- O dangling bond backed by one Hf near the amorphous HfO2/monolayer WS2 interface, within non-crystalline HfO2, 2.0 Å from interface no. 1: TASK (remark: one site in one model; one charge is only metastable; the same calculation in HSE06 missed its lab check) ε(+1/0) − E_VBM (monolayer WS2) -0.10 eV